Computed values

1. a free-standing (101) film of 6 cation layers cut from tetragonal (P42/nmc) HfO2, indexed on a 3.6 × 3.6 × 5.2 Å cell, bare, doped with 2 Sm for Hf and 1 O vacancy per 45 Å² cell, dopants in the second cation layer: r2SCAN on r2SCAN+rVV10 geometries (remark: not checked against measurements; the doped film is only metastable) solution energy (taking up bixbyite Sm2O3 and giving off monoclinic HfO2) -0.666 eV per Sm, change in the vacuum level difference across the slab relative to the undoped slab (surface closer to the dopants minus surface farther away) -1.31 eV